formula & space group & system & functional & result \\
\hline
AgOCN & P21/m & electrons & r²SCAN+SOC & maximum S²σ/τ at 300 K for abs(S) ≥ 100 μV/K 8.7 ×10¹⁰ W/(m K² s) \\
BaB6 & Pm-3m, No. 221 & conduction electrons & HSE06+SOC & largest ratio of power factor to scattering time at 300 K 6.9 ×10¹⁰ W/(m K² s); largest ratio of power factor to scattering time at 600 K 19 ×10¹⁰ W/(m K² s); largest ratio of power factor to scattering time at 900 K 34 ×10¹⁰ W/(m K² s) \\